Relaxed structures from a DFT study of Y at the Σ5 (310)[001] symmetric tilt grain boundary in fcc Cu

They can include metastable forms and reference structures, such as a clean host or a free molecule. Learned potentials proposed many of the starting structures, and made any amorphous part.

A periodic cell (Cu159Y), relaxed in r2SCAN with the first 24 atoms held:
160
Lattice="7.1513 5.6536 0 -7.1513 5.6536 0 0 0 23.2678" pbc="T T T"
Cu 0.894 0.896 0
Cu -4.469 4.713 0
Cu -0.894 4.713 0
Cu 2.682 4.714 0
Cu -2.682 6.549 0
Cu 0.894 6.549 0
Cu 4.47 6.549 0
Cu -0.894 10.367 0
Cu -2.681 3.13 1.147
Cu 0.894 3.131 1.147
Cu -2.682 8.784 1.147
Cu 0.894 8.784 1.147
Cu -0.894 1.404 1.563
Cu -4.469 7.059 1.563
Cu -0.894 7.058 1.563
Cu 2.682 7.058 1.563
Cu -0.894 1.404 21.704
Cu -4.469 7.059 21.704
Cu -0.894 7.058 21.704
Cu 2.682 7.058 21.704
Cu -2.681 3.13 22.12
Cu 0.894 3.131 22.12
Cu -2.682 8.784 22.12
Cu 0.894 8.784 22.12
Cu -6.255 5.356 2.089
Cu -2.682 5.356 2.091
Cu 0.892 5.356 2.089
Cu 4.469 5.356 2.086
Cu -4.468 3.697 2.693
Cu -0.895 3.697 2.693
Cu 2.679 3.696 2.692
Cu -0.89 9.35 2.691
Cu 0.893 1.953 3.278
Cu -2.683 7.605 3.281
Cu 0.894 7.607 3.278
Cu 4.47 7.605 3.276
Cu -4.466 5.929 3.815
Cu -0.895 5.929 3.815
Cu 2.68 5.93 3.81
Cu 6.261 5.93 3.81
Cu -2.681 4.237 4.374
Cu 0.889 4.239 4.372
Cu 4.47 4.237 4.351
Cu 0.901 9.893 4.372
Cu 2.68 2.537 4.949
Cu -0.889 8.192 4.947
Cu 2.69 8.194 4.95
Cu -0.898 2.539 4.95
Cu 0.894 0.838 5.513
Cu -2.679 6.487 5.522
Cu 0.897 6.492 5.511
Cu 4.471 6.487 5.509
Cu -4.456 4.804 6.076
Cu -0.902 4.804 6.077
Cu 2.693 4.797 6.051
Cu -0.899 10.451 6.051
Cu -2.68 3.106 6.642
Cu 0.886 3.103 6.624
Cu -2.679 8.758 6.606
Cu 0.906 8.757 6.623
Cu -0.911 1.393 7.201
Cu 2.705 7.047 7.2
Cu -4.464 7.062 7.207
Cu -0.892 7.061 7.205
Cu -6.264 5.361 7.738
Cu 0.906 5.362 7.736
Cu 4.472 5.34 7.778
Cu -2.678 5.379 7.814
Cu -4.451 3.678 8.32
Cu -0.906 3.679 8.321
Cu 2.683 3.693 8.292
Cu -0.887 9.345 8.29
Cu 0.863 1.938 8.846
Cu 0.932 7.595 8.846
Cu 4.473 7.572 8.904
Cu -2.677 7.663 8.88
Cu 2.701 5.914 9.492
Cu 6.243 5.911 9.493
Cu -4.491 5.959 9.486
Cu -0.861 5.962 9.486
Cu 0.865 4.291 9.971
Cu 0.931 9.947 9.973
Cu -2.677 4.176 10.059
Cu 4.472 4.209 10.117
Cu 2.518 2.604 10.443
Cu -0.722 8.261 10.444
Cu -0.865 2.454 10.473
Cu 2.661 8.111 10.474
Cu 0.979 0.919 11.635
Cu -4.54 4.619 11.632
Cu -0.812 4.616 11.631
Cu 2.618 4.785 11.631
Cu 0.816 6.574 11.637
Cu 4.472 6.562 11.631
Y -2.676 6.696 11.634
Cu -0.823 10.44 11.633
Cu -0.862 2.454 12.793
Cu 2.522 2.609 12.825
Cu 2.662 8.109 12.793
Cu -0.725 8.262 12.826
Cu 4.474 4.211 13.15
Cu -2.675 4.173 13.201
Cu 0.865 4.292 13.293
Cu 0.934 9.945 13.291
Cu 2.702 5.911 13.774
Cu 6.248 5.911 13.775
Cu -4.492 5.959 13.779
Cu -0.865 5.959 13.778
Cu 0.866 1.94 14.419
Cu 0.932 7.593 14.418
Cu 4.476 7.57 14.36
Cu -2.678 7.665 14.388
Cu -4.449 3.677 14.944
Cu -0.906 3.679 14.945
Cu 2.683 3.692 14.978
Cu -0.887 9.346 14.977
Cu 4.474 5.341 15.488
Cu -6.261 5.36 15.528
Cu -2.678 5.379 15.451
Cu 0.907 5.361 15.528
Cu -0.909 1.394 16.065
Cu 2.706 7.047 16.064
Cu -4.464 7.06 16.06
Cu -0.892 7.059 16.058
Cu -2.678 3.106 16.624
Cu 0.888 3.104 16.644
Cu 0.908 8.756 16.642
Cu -2.678 8.759 16.662
Cu -4.456 4.804 17.19
Cu -0.903 4.804 17.19
Cu 2.693 4.798 17.216
Cu -0.899 10.452 17.216
Cu -2.679 6.487 17.743
Cu 0.895 0.838 17.754
Cu 0.898 6.492 17.753
Cu 4.473 6.487 17.757
Cu -0.898 2.54 18.317
Cu 2.68 2.536 18.318
Cu -0.889 8.19 18.318
Cu 2.69 8.193 18.317
Cu -2.68 4.238 18.893
Cu 0.889 4.24 18.896
Cu 4.471 4.238 18.915
Cu 0.902 9.893 18.894
Cu -4.467 5.928 19.451
Cu -0.895 5.93 19.451
Cu 2.681 5.931 19.457
Cu 6.261 5.93 19.457
Cu 0.894 1.953 19.988
Cu -2.68 7.606 19.985
Cu 0.896 7.607 19.987
Cu 4.471 7.606 19.99
Cu -4.468 3.696 20.574
Cu -0.896 3.697 20.575
Cu 2.679 3.696 20.575
Cu -0.891 9.349 20.575
Cu -6.254 5.357 21.178
Cu -2.681 5.357 21.176
Cu 0.893 5.357 21.177
Cu 4.471 5.357 21.18

A periodic cell (Cu160Y), relaxed in r2SCAN with the first 24 atoms held:
161
Lattice="7.1513 5.6536 0 -7.1513 5.6536 0 0 0 23.2678" pbc="T T T"
Cu 0.894 0.896 0
Cu -4.469 4.713 0
Cu -0.894 4.713 0
Cu 2.682 4.714 0
Cu -2.682 6.549 0
Cu 0.894 6.549 0
Cu 4.47 6.549 0
Cu -0.894 10.367 0
Cu -2.681 3.13 1.147
Cu 0.894 3.131 1.147
Cu -2.682 8.784 1.147
Cu 0.894 8.784 1.147
Cu -0.894 1.404 1.563
Cu -4.469 7.059 1.563
Cu -0.894 7.058 1.563
Cu 2.682 7.058 1.563
Cu -0.894 1.404 21.704
Cu -4.469 7.059 21.704
Cu -0.894 7.058 21.704
Cu 2.682 7.058 21.704
Cu -2.681 3.13 22.12
Cu 0.894 3.131 22.12
Cu -2.682 8.784 22.12
Cu 0.894 8.784 22.12
Cu -6.26 5.332 2.077
Cu -2.683 5.333 2.08
Cu 0.889 5.329 2.07
Cu 4.471 5.33 2.072
Cu 2.681 3.647 2.682
Cu -4.469 3.654 2.683
Cu -0.9 3.653 2.681
Cu -0.891 9.307 2.68
Cu 0.898 7.538 3.239
Cu 0.885 1.89 3.259
Cu -2.681 7.548 3.257
Cu 4.466 7.545 3.251
Cu -0.891 5.848 3.794
Cu 2.681 5.846 3.772
Cu 6.253 5.85 3.796
Cu -4.477 5.852 3.791
Cu 0.887 4.141 4.33
Cu 4.474 4.143 4.335
Cu 0.896 9.789 4.346
Cu -2.691 4.138 4.355
Cu -0.917 2.432 4.91
Cu 2.671 2.425 4.915
Cu -0.856 8.076 4.897
Cu 2.668 8.071 4.904
Cu -2.685 6.365 5.447
Cu 0.881 0.711 5.47
Cu 0.921 6.359 5.46
Cu 4.44 6.364 5.455
Cu -4.493 4.629 6.031
Cu -0.886 4.645 6.028
Cu 2.666 4.652 6.008
Cu -0.88 10.274 6.031
Cu -2.655 8.579 6.522
Cu -2.748 2.94 6.605
Cu 0.873 2.957 6.566
Cu 0.942 8.571 6.649
Cu -0.957 1.227 7.098
Cu -4.483 6.849 7.148
Cu -0.842 6.895 7.092
Cu 2.687 6.923 7.195
Cu -6.264 5.132 7.649
Cu 4.453 5.096 7.609
Cu -2.711 5.165 7.595
Cu 0.924 5.152 7.705
Cu -0.982 3.447 8.294
Cu 2.697 3.408 8.252
Cu -0.816 9.013 8.366
Cu -4.494 3.582 8.602
Cu 0.824 1.746 8.666
Cu -2.668 7.461 8.681
Cu 4.495 7.426 8.856
Cu 0.928 7.327 8.963
Cu 6.122 5.52 9.194
Cu -0.939 5.686 9.192
Cu 2.846 5.605 9.269
Cu -3.228 5.44 9.885
Cu -5.859 5.481 9.987
Cu 4.351 3.827 10.286
Cu -4.439 7.483 10.347
Cu -0.792 1.719 10.525
Y 0.881 3.93 10.456
Cu -1.087 7.644 10.503
Cu 2.766 7.552 10.551
Cu -2.505 3.396 10.863
Cu 0.88 8.998 10.927
Cu 6.302 5.01 11.543
Cu -1.163 5.305 11.614
Cu 2.878 5.277 11.673
Cu -4.442 4.911 11.781
Cu 0.852 6.746 12.004
Cu 0.993 1.132 12.103
Cu 4.612 6.835 12.121
Cu -2.852 6.891 12.111
Cu 2.669 2.939 12.624
Cu -0.821 2.881 12.692
Cu -0.903 8.432 12.729
Cu 2.7 8.372 12.773
Cu 4.541 4.471 13.23
Cu -2.664 4.433 13.321
Cu 0.889 4.575 13.263
Cu 0.878 10.074 13.278
Cu -0.927 6.184 13.844
Cu 6.319 6.166 13.789
Cu -4.472 6.177 13.859
Cu 2.72 6.163 13.87
Cu -2.635 2.167 14.412
Cu 0.925 2.221 14.359
Cu 0.893 7.799 14.39
Cu -2.696 7.852 14.393
Cu 2.697 3.878 14.938
Cu -4.467 3.854 14.966
Cu -0.866 3.873 14.972
Cu -0.883 9.506 14.968
Cu -6.248 5.548 15.506
Cu -2.682 5.547 15.529
Cu 4.509 5.537 15.502
Cu 0.901 5.551 15.539
Cu -0.862 1.573 16.069
Cu -4.469 7.238 16.09
Cu -0.892 7.225 16.092
Cu 2.696 7.226 16.091
Cu -2.668 3.253 16.649
Cu 0.911 3.258 16.647
Cu 0.901 8.902 16.647
Cu -2.679 8.909 16.651
Cu -4.469 4.933 17.207
Cu -0.889 4.937 17.213
Cu 2.696 4.938 17.198
Cu -0.88 10.587 17.207
Cu 0.901 0.958 17.762
Cu -2.683 6.612 17.766
Cu 0.901 6.614 17.774
Cu 4.488 6.61 17.753
Cu -0.884 2.646 18.33
Cu 2.686 2.651 18.342
Cu -0.892 8.301 18.337
Cu 2.69 8.3 18.333
Cu -2.679 4.327 18.903
Cu 0.901 4.331 18.902
Cu 4.475 4.33 18.904
Cu 0.898 9.979 18.905
Cu -4.469 6 19.459
Cu -0.892 6.002 19.459
Cu 2.69 6 19.454
Cu 6.263 6.001 19.458
Cu 0.897 2.013 19.993
Cu -2.679 7.666 19.995
Cu 0.899 7.666 19.995
Cu 4.475 7.665 19.99
Cu -4.467 3.745 20.592
Cu -0.892 3.745 20.589
Cu 2.684 3.748 20.594
Cu -0.893 9.4 20.594
Cu -6.254 5.383 21.18
Cu -2.68 5.382 21.178
Cu 0.896 5.382 21.178
Cu 4.473 5.382 21.181

A periodic cell (Cu159Y), relaxed in r2SCAN with the first 24 atoms held:
160
Lattice="7.1513 5.6536 0 -7.1513 5.6536 0 0 0 23.2678" pbc="T T T"
Cu 0.894 0.896 0
Cu -4.469 4.713 0
Cu -0.894 4.713 0
Cu 2.682 4.714 0
Cu -2.682 6.549 0
Cu 0.894 6.549 0
Cu 4.47 6.549 0
Cu -0.894 10.367 0
Cu -2.681 3.13 1.147
Cu 0.894 3.131 1.147
Cu -2.682 8.784 1.147
Cu 0.894 8.784 1.147
Cu -0.894 1.404 1.563
Cu -4.469 7.059 1.563
Cu -0.894 7.058 1.563
Cu 2.682 7.058 1.563
Cu -0.894 1.404 21.704
Cu -4.469 7.059 21.704
Cu -0.894 7.058 21.704
Cu 2.682 7.058 21.704
Cu -2.681 3.13 22.12
Cu 0.894 3.131 22.12
Cu -2.682 8.784 22.12
Cu 0.894 8.784 22.12
Cu -6.258 5.324 2.079
Cu -2.681 5.324 2.078
Cu 0.894 5.325 2.079
Cu 4.468 5.322 2.081
Cu -4.47 3.639 2.688
Cu -0.892 3.639 2.689
Cu 2.683 3.636 2.692
Cu -0.894 9.29 2.692
Cu 4.469 7.524 3.246
Cu 0.898 1.874 3.263
Cu -2.682 7.525 3.261
Cu 0.891 7.527 3.263
Cu -4.466 5.829 3.797
Cu -0.895 5.829 3.799
Cu 2.678 5.825 3.798
Cu 6.262 5.826 3.796
Cu -2.68 4.111 4.348
Cu 0.894 4.114 4.353
Cu 4.471 4.108 4.357
Cu 0.897 9.769 4.35
Cu -0.904 2.391 4.906
Cu 2.691 2.396 4.927
Cu -0.901 8.05 4.927
Cu 2.695 8.044 4.906
Cu -6.252 6.32 5.478
Cu -2.681 6.322 5.482
Cu 0.89 6.321 5.479
Cu 4.471 6.318 5.458
Cu -4.454 4.593 6.042
Cu -0.906 4.593 6.042
Cu 2.687 4.606 6.047
Cu -0.895 10.259 6.045
Cu -2.681 2.864 6.61
Cu 0.879 2.889 6.567
Cu 0.912 8.544 6.565
Cu -2.68 8.555 6.636
Cu -0.901 1.191 7.127
Cu -4.453 6.831 7.141
Cu -0.907 6.832 7.141
Cu 2.695 6.846 7.128
Cu -2.679 5.044 7.712
Cu -6.233 5.08 7.686
Cu 0.873 5.078 7.686
Cu 4.472 5.133 7.719
Cu -0.905 3.355 8.344
Cu 2.658 3.396 8.304
Cu 2.696 9.012 8.344
Cu -0.864 9.053 8.302
Cu 0.918 1.713 8.771
Cu 0.876 7.365 8.769
Cu -2.678 7.259 8.857
Cu 4.471 7.312 8.942
Cu -4.469 5.543 9.277
Cu -0.888 5.539 9.275
Cu 2.569 5.678 9.274
Cu 6.375 5.681 9.275
Cu 0.982 3.905 10.229
Cu 0.809 9.562 10.23
Cu -2.682 3.888 10.315
Cu -0.804 2.122 10.487
Y 4.476 3.955 10.46
Cu -4.572 7.574 10.468
Cu -0.782 7.57 10.467
Cu 2.593 7.774 10.484
Cu -4.526 5.137 11.573
Cu -0.826 5.135 11.572
Cu 2.478 5.372 11.638
Cu 6.469 5.373 11.639
Cu -2.676 6.865 11.931
Cu 4.473 6.921 11.922
Cu 0.958 1.358 12.112
Cu 0.839 7.012 12.114
Cu 2.704 3.012 12.637
Cu -0.907 8.665 12.634
Cu -0.906 2.922 12.698
Cu 2.706 8.577 12.695
Cu -2.675 4.57 13.146
Cu 0.87 4.57 13.242
Cu 4.475 4.694 13.226
Cu 0.929 10.224 13.24
Cu -4.438 6.291 13.745
Cu -0.916 6.291 13.745
Cu 2.671 6.31 13.82
Cu 6.279 6.31 13.819
Cu -2.677 2.278 14.343
Cu -2.676 7.97 14.284
Cu 0.914 2.303 14.378
Cu 0.886 7.957 14.376
Cu -4.445 3.97 14.922
Cu -0.908 3.971 14.924
Cu 2.695 3.985 14.916
Cu -0.898 9.638 14.915
Cu -2.677 5.647 15.443
Cu -6.234 5.644 15.475
Cu 0.882 5.644 15.476
Cu 4.475 5.655 15.509
Cu -4.448 7.32 16.028
Cu -0.906 7.32 16.029
Cu -0.888 1.667 16.067
Cu 2.685 7.32 16.066
Cu -2.678 3.334 16.621
Cu 0.901 3.34 16.621
Cu -2.677 8.988 16.603
Cu 0.894 8.994 16.62
Cu -4.459 5.011 17.174
Cu -0.899 5.011 17.174
Cu 2.681 5.012 17.177
Cu 6.263 5.013 17.176
Cu 0.907 1.024 17.732
Cu -2.679 6.675 17.727
Cu 0.886 6.678 17.733
Cu 4.472 6.681 17.756
Cu -0.889 2.706 18.318
Cu 2.688 2.703 18.306
Cu -0.896 8.358 18.307
Cu 2.679 8.361 18.317
Cu -2.68 4.375 18.887
Cu 0.895 4.377 18.884
Cu 4.471 4.376 18.878
Cu 0.895 10.031 18.884
Cu -4.467 6.04 19.44
Cu -0.896 6.04 19.441
Cu 2.679 6.041 19.441
Cu 6.262 6.04 19.44
Cu 0.898 2.043 19.979
Cu -2.68 7.697 19.976
Cu 0.892 7.697 19.979
Cu 4.471 7.699 19.985
Cu -4.471 3.769 20.587
Cu -0.892 3.769 20.586
Cu 2.682 3.766 20.581
Cu -0.894 9.42 20.582
Cu -6.256 5.395 21.171
Cu -2.681 5.395 21.171
Cu 0.895 5.395 21.169
Cu 4.471 5.394 21.166

A periodic cell (Cu159Y), relaxed in r2SCAN with the first 24 atoms held:
160
Lattice="7.1513 5.6536 0 -7.1513 5.6536 0 0 0 23.2678" pbc="T T T"
Cu 0.894 0.896 0
Cu -4.469 4.713 0
Cu -0.894 4.713 0
Cu 2.682 4.714 0
Cu -2.682 6.549 0
Cu 0.894 6.549 0
Cu 4.47 6.549 0
Cu -0.894 10.367 0
Cu -2.681 3.13 1.147
Cu 0.894 3.131 1.147
Cu -2.682 8.784 1.147
Cu 0.894 8.784 1.147
Cu -0.894 1.404 1.563
Cu -4.469 7.059 1.563
Cu -0.894 7.058 1.563
Cu 2.682 7.058 1.563
Cu -0.894 1.404 21.704
Cu -4.469 7.059 21.704
Cu -0.894 7.058 21.704
Cu 2.682 7.058 21.704
Cu -2.681 3.13 22.12
Cu 0.894 3.131 22.12
Cu -2.682 8.784 22.12
Cu 0.894 8.784 22.12
Cu -6.25 5.388 2.096
Cu -2.674 5.386 2.096
Cu 0.896 5.386 2.1
Cu 4.471 5.386 2.104
Cu -0.888 3.747 2.691
Cu 2.688 3.749 2.707
Cu -4.464 3.754 2.686
Cu -0.891 9.409 2.698
Cu 0.914 2.026 3.299
Cu -2.671 7.686 3.302
Cu 0.888 7.686 3.293
Cu 4.475 7.686 3.284
Cu -4.443 6.024 3.829
Cu -0.895 6.018 3.836
Cu 2.677 6.028 3.824
Cu 6.273 6.025 3.822
Cu -2.667 4.345 4.383
Cu 0.891 4.35 4.385
Cu 4.481 4.354 4.407
Cu 0.914 10.018 4.378
Cu -0.869 2.664 4.967
Cu 2.712 2.668 5
Cu -0.888 8.339 4.989
Cu 2.679 8.34 4.96
Cu 0.86 6.654 5.538
Cu 4.479 6.666 5.505
Cu 0.948 0.994 5.552
Cu -2.648 6.657 5.571
Cu -4.412 5.004 6.1
Cu -0.907 4.962 6.124
Cu 2.66 4.973 6.059
Cu 6.302 4.992 6.074
Cu -2.652 3.288 6.641
Cu 0.903 3.314 6.645
Cu 0.907 9.01 6.648
Cu -2.646 8.951 6.725
Cu -0.824 1.584 7.243
Cu 2.632 7.248 7.188
Cu -4.343 7.296 7.344
Cu -0.923 7.33 7.332
Cu 4.47 5.563 7.644
Cu 0.813 5.587 7.774
Cu -6.133 5.666 7.837
Cu -2.607 5.653 7.869
Cu -4.381 3.957 8.311
Cu 2.73 4.016 8.361
Cu -0.852 9.758 8.396
Cu -0.977 3.853 8.512
Cu 4.465 7.68 8.727
Cu 1.015 2.317 8.813
Cu 0.869 7.941 8.828
Cu 2.464 6.223 9.55
Cu -0.53 0.756 9.802
Cu -0.651 6.197 9.758
Cu 0.945 4.47 9.948
Cu 4.551 5.23 9.972
Y -2.606 8.11 9.975
Cu 0.957 10.134 9.971
Cu -2.774 4.778 10.084
Cu -4.799 6.4 10.113
Cu 2.89 8.367 10.371
Cu -1.872 2.559 10.826
Cu 0.781 2.553 11.18
Cu 0.604 8.191 11.177
Cu 2.772 4.458 11.499
Cu -0.845 4.531 11.63
Cu -0.956 10.126 11.555
Cu -4.532 4.552 11.779
Cu 0.964 6.081 12.043
Cu -2.696 6.15 12.127
Cu 4.462 6.276 12.138
Cu -6.345 6.1 12.163
Cu 2.731 2.172 12.589
Cu -1.057 7.847 12.742
Cu 2.651 7.892 12.727
Cu -0.868 2.227 12.909
Cu -2.666 3.905 13.241
Cu 4.435 3.942 13.214
Cu 0.956 3.931 13.261
Cu 0.801 9.563 13.295
Cu -0.89 5.647 13.83
Cu 2.686 5.658 13.807
Cu 6.208 5.636 13.856
Cu -4.49 5.674 13.893
Cu 0.935 1.711 14.423
Cu 0.867 7.34 14.356
Cu -2.732 7.356 14.411
Cu 4.432 7.372 14.432
Cu 2.692 3.421 14.946
Cu 2.659 9.087 14.945
Cu -0.883 3.457 15.005
Cu -0.943 9.068 14.969
Cu -6.287 5.137 15.524
Cu -2.688 5.132 15.517
Cu 0.905 5.139 15.514
Cu 4.442 5.136 15.523
Cu -0.903 1.212 16.08
Cu -0.903 6.846 16.073
Cu -4.476 6.855 16.12
Cu 2.657 6.861 16.082
Cu 0.874 8.566 16.629
Cu -2.698 2.924 16.653
Cu 0.901 2.922 16.658
Cu -2.697 8.568 16.661
Cu -4.486 4.628 17.204
Cu -0.897 4.639 17.22
Cu 2.673 4.635 17.213
Cu -0.912 10.29 17.208
Cu -6.272 6.343 17.768
Cu -2.684 6.337 17.769
Cu 0.883 6.344 17.766
Cu 4.458 6.347 17.762
Cu -0.9 2.413 18.325
Cu 2.675 2.413 18.343
Cu -0.902 8.062 18.325
Cu 2.666 8.065 18.324
Cu -2.691 4.128 18.901
Cu 0.89 4.131 18.906
Cu 4.464 4.132 18.904
Cu 0.882 9.781 18.894
Cu -4.477 5.839 19.459
Cu -0.899 5.842 19.467
Cu 2.676 5.843 19.462
Cu 6.249 5.843 19.461
Cu 0.888 1.882 19.996
Cu -2.684 7.536 19.996
Cu 0.889 7.537 19.995
Cu 4.463 7.537 19.992
Cu -4.475 3.642 20.567
Cu -0.899 3.642 20.568
Cu 2.679 3.646 20.574
Cu -0.897 9.297 20.569
Cu -6.261 5.328 21.179
Cu -2.687 5.327 21.181
Cu 0.891 5.329 21.183
Cu 4.468 5.33 21.182

A periodic cell (Cu159Y), relaxed in r2SCAN with the first 24 atoms held:
160
Lattice="7.1513 5.6536 0 -7.1513 5.6536 0 0 0 23.2678" pbc="T T T"
Cu 0.894 0.896 0
Cu -4.469 4.713 0
Cu -0.894 4.713 0
Cu 2.682 4.714 0
Cu -2.682 6.549 0
Cu 0.894 6.549 0
Cu 4.47 6.549 0
Cu -0.894 10.367 0
Cu -2.681 3.13 1.147
Cu 0.894 3.131 1.147
Cu -2.682 8.784 1.147
Cu 0.894 8.784 1.147
Cu -0.894 1.404 1.563
Cu -4.469 7.059 1.563
Cu -0.894 7.058 1.563
Cu 2.682 7.058 1.563
Cu -0.894 1.404 21.704
Cu -4.469 7.059 21.704
Cu -0.894 7.058 21.704
Cu 2.682 7.058 21.704
Cu -2.681 3.13 22.12
Cu 0.894 3.131 22.12
Cu -2.682 8.784 22.12
Cu 0.894 8.784 22.12
Cu -6.246 5.365 2.081
Cu -2.672 5.36 2.094
Cu 0.884 5.361 2.094
Cu 4.459 5.365 2.08
Cu -4.457 3.707 2.689
Cu -0.894 3.697 2.7
Cu 2.671 3.708 2.688
Cu -0.894 9.379 2.661
Cu 0.895 1.961 3.276
Cu -2.682 7.625 3.277
Cu 0.894 7.626 3.276
Cu 4.469 7.615 3.276
Cu -4.451 5.944 3.812
Cu -0.892 5.939 3.823
Cu 2.665 5.944 3.81
Cu 6.259 5.956 3.8
Cu 4.461 4.276 4.335
Cu 0.905 9.929 4.334
Cu -2.665 4.244 4.387
Cu 0.877 4.243 4.388
Cu 2.671 2.562 4.944
Cu -0.891 8.243 4.903
Cu 2.693 8.215 4.946
Cu -0.893 2.546 4.967
Cu 0.919 0.865 5.511
Cu -2.668 6.519 5.507
Cu 0.883 6.518 5.507
Cu 4.447 6.518 5.512
Cu -0.891 10.515 6.02
Cu -4.435 4.824 6.059
Cu -0.893 4.802 6.112
Cu 2.651 4.824 6.057
Cu -2.699 8.84 6.55
Cu 0.914 8.838 6.551
Cu -2.679 3.101 6.683
Cu 0.893 3.103 6.684
Cu -0.891 7.138 7.138
Cu -0.89 1.417 7.205
Cu -4.426 7.097 7.216
Cu 2.641 7.095 7.221
Cu -6.187 5.411 7.735
Cu 4.407 5.413 7.732
Cu -2.642 5.398 7.774
Cu 0.857 5.4 7.773
Cu -0.892 9.451 8.223
Cu -0.891 3.626 8.398
Cu -4.403 3.766 8.362
Cu 2.621 3.769 8.363
Cu -2.665 7.868 8.756
Cu 0.88 7.873 8.764
Cu 1.013 1.894 8.98
Cu 4.354 7.546 8.984
Cu 6.262 5.967 9.36
Cu -4.207 5.995 9.588
Cu 2.418 5.998 9.592
Y -0.892 6.15 9.888
Cu 4.402 4.545 10.03
Cu 0.963 10.186 10.033
Cu -2.727 4.018 10.223
Cu 0.946 4.012 10.228
Cu -0.893 2.378 10.511
Cu -0.902 8.804 10.548
Cu 3.001 2.545 10.554
Cu 2.377 8.2 10.556
Cu 1.141 1.078 11.514
Cu 4.231 6.73 11.522
Cu -4.482 4.725 11.702
Cu 2.7 4.725 11.703
Cu 6.262 5.344 11.67
Cu -0.888 4.436 11.859
Cu -2.775 6.452 12.055
Cu 0.995 6.457 12.055
Cu -0.891 8.038 12.733
Cu -0.885 2.233 12.826
Cu 2.7 2.495 12.858
Cu 2.671 8.149 12.86
Cu 4.574 4.188 13.154
Cu 0.798 9.838 13.156
Cu -2.725 4.147 13.301
Cu 0.947 4.148 13.303
Cu -4.532 5.878 13.826
Cu -0.891 5.865 13.798
Cu 2.751 5.878 13.826
Cu 6.262 5.826 13.977
Cu 0.905 1.894 14.427
Cu 4.471 7.548 14.423
Cu -2.669 7.552 14.402
Cu 0.889 7.551 14.402
Cu -0.89 3.614 14.938
Cu -4.504 3.638 14.988
Cu 2.725 3.637 14.988
Cu -0.89 9.233 14.958
Cu -6.253 5.293 15.542
Cu -2.687 5.31 15.512
Cu 0.906 5.311 15.512
Cu 4.473 5.293 15.541
Cu -0.891 1.375 16.12
Cu -4.463 7.009 16.085
Cu -0.891 6.991 16.081
Cu 2.682 7.01 16.084
Cu -2.684 3.068 16.652
Cu 0.903 3.069 16.653
Cu -2.669 8.7 16.661
Cu 0.887 8.701 16.661
Cu -4.469 4.762 17.225
Cu -0.892 4.752 17.2
Cu 2.685 4.761 17.225
Cu -0.892 10.409 17.216
Cu 0.899 0.806 17.772
Cu -2.678 6.447 17.766
Cu 0.895 6.447 17.766
Cu 4.469 6.459 17.772
Cu -0.893 2.516 18.339
Cu 2.687 2.507 18.332
Cu -0.891 8.155 18.333
Cu 2.679 8.162 18.331
Cu -2.68 4.211 18.907
Cu 0.894 4.212 18.907
Cu 4.474 4.212 18.908
Cu 0.893 9.867 18.907
Cu -4.468 5.909 19.467
Cu -0.893 5.904 19.46
Cu 2.683 5.909 19.465
Cu 6.258 5.91 19.46
Cu 0.895 1.937 19.997
Cu -2.679 7.588 19.994
Cu 0.894 7.589 19.995
Cu 4.469 7.591 19.997
Cu -4.47 3.686 20.579
Cu -0.894 3.686 20.583
Cu 2.683 3.685 20.577
Cu -0.893 9.339 20.578
Cu -6.258 5.351 21.182
Cu -2.681 5.35 21.182
Cu 0.896 5.351 21.182
Cu 4.471 5.351 21.182
